DFT results

formula, symmetry, case, functional, remark, result, lab value
Ba4CrW2O12, R-3m, -, r2SCAN meta-GGA, -, largest atomic spin magnetic moment 2.190 μ_B, -
SrAl2SnO6, R32, at p = 12 GPa, DFT (PBEsol), -, lattice parameter a 5.172 Å; c lattice constant 12.67 Å; crystallographic density Dx 6.049 g/cc; mean distance to the closest neighbouring atom 1.926 Å, -
L10 AuCu, P4/mmm, -, MACE-MPA-0 (machine-learned potential), -, shear modulus (VRH average) 33.42 GPa; Hill Young's modulus EH 92.42 GPa; stiffness matrix element C11 162.7 GPa; stiffness matrix element C12 110.9 GPa; stiffness matrix element C13 124.2 GPa; stiffness matrix element C33 141.3 GPa, "AuCu (fcc, Fm-3m): Young's modulus = 102.97 GPa (polycrystal)"
SnTe, P63/mmc, -, DFT (PBE), -, calculated smallest direct gap 0.464 eV, "SnTe (rock-salt, Fm-3m): band gap = 0.3 eV (0 K, direct)"
P3Se2S, P-3m1, -, PET-MAD-S 1.6 (machine-learned potential), -, shear modulus (VRH average) 22.46 GPa; Hill Young's modulus EH 61.94 GPa; stiffness matrix element C11 121.5 GPa; stiffness matrix element C12 66.19 GPa; stiffness matrix element C13 73.84 GPa; stiffness matrix element C33 97.61 GPa, -
Sc2Al3BN6, P3m1, -, GLLB-SC, -, calculated smallest direct gap 4.392 eV, -
ordered Ge0.25Si0.75O2, C2, +1.2% isotropic strain within the (001) plane, PET-OMAD-S (machine-learned potential), -, E_strained − E_unstrained 0.653 meV/atom; half-trace of the in-plane stress tensor (compression negative) 0.578 GPa, -
In2O2ClBr, Pmm2, "[100], [001] shear strain component = +1.5%", PBE+D3(BJ), -, calculated smallest direct gap 2.193 eV, -
PbSrHf2O6, Pmm2, -, DFT (PBE), -, lowest Γ-point phonon frequency excluding acoustic modes (imaginary reported as negative) 40.99 1/cm, -
Sc2YN3, P-3m1, -, TPSS, -, density of electronic states g(E) within roughly 0.2 eV on either side of the Fermi level 0.022 states/eV per atom, -
MnFe2Pt2Pd7, Pmm2, -, r2SCAN meta-GGA, -, density of electronic states g(E) within roughly 0.4 eV on either side of the Fermi level 0.639 states/eV per atom; spin polarization P close to the Fermi level -29.52 %; largest atomic spin magnetic moment 4.120 μ_B, -
In3BN4, Pm, -, GFN1-xTB (tight binding), without LO-TO splitting, maximum zone-center phonon frequency (no LO-TO splitting) 895 1/cm, -